DFT results

orthorhombic GeSi7C8 (space group #25)
functional: DFT-r2SCAN
net magnetization: 0.00 Bohr magnetons per atom

TbBiO3 (space group R-3)
functional: DFT-HSE06
remark: 4f moments left out
net magnetization: 0.00 Bohr magnetons per atom

IrBe (space group Pm-3m)
functional: DFT-r2SCAN
net magnetization: 0.00 Bohr magnetons per atom

TaNb2Ga (space group P42/mmc)
functional: DFT-r2SCAN
net magnetization: 0.00 Bohr magnetons per atom

Pt2Ga2Ge (space group P-3m1)
functional: DFT-r2SCAN
net magnetization: 0.00 Bohr magnetons per atom

tetragonal MoB2 (space group #141)
functional: DFT-r2SCAN
net magnetization: 0.00 Bohr magnetons per atom

orthorhombic CaLiN (space group #29)
functional: DFT-r2SCAN
net magnetization: 0.00 Bohr magnetons per atom

Tm3O4F (space group R-3m)
functional: DFT-r2SCAN
remark: 4f moments left out
net magnetization: 0.00 Bohr magnetons per atom

monoclinic WY2O6
functional: DFT-r2SCAN
net magnetization: 0.00 Bohr magnetons per atom

trigonal Bi2PTe3Br3 (space group #157)
functional: rev-vdW-DF2
net magnetization: 0.00 Bohr magnetons per atom

Ga2Ti2O7 (space group I4/m)
functional: DFT-r2SCAN
net magnetization: 0.00 Bohr magnetons per atom

orthorhombic TiNF (space group #59)
functional: r²SCAN+rVV10
net magnetization: 0.00 Bohr magnetons per atom

tetragonal Nd2CaB15H2 (space group #139)
functional: DFT-r2SCAN
remark: 4f moments left out
net magnetization: 0.00 Bohr magnetons per atom

monoclinic CuSbTeSe (space group #11)
functional: DFT-HSE06
net magnetization: 0.00 Bohr magnetons per atom

orthorhombic Tl2SiTe3 (space group #62)
functional: r²SCAN+rVV10
net magnetization: 0.00 Bohr magnetons per atom

cubic Tl3AsSe3 (space group #198)
functional: r²SCAN+rVV10
net magnetization: 0.00 Bohr magnetons per atom